{"formula": "hexagonal Al₃Ir", "sg": "P6₃/mmc, no. 194", "case": "Na₃As-type phase, stretched in the [21̄1̄0] direction under uniaxial stress conditions", "xc": "r2SCAN meta-GGA", "remark": "past the first instability in r2SCAN", "minimum Ir–Al distance at maximum stress among atoms that are neighbors in the unstrained crystal [angstrom]": 2.45, "length of the longest original Ir–Al bond at the stress maximum [angstrom]": 3.22, "d_min(Al–Al) at peak stress (neighbor pairs of the unstrained lattice) [angstrom]": 2.66, "d_max(Al–Al) at peak stress over the neighbour pairs of the undeformed lattice [angstrom]": 3.14}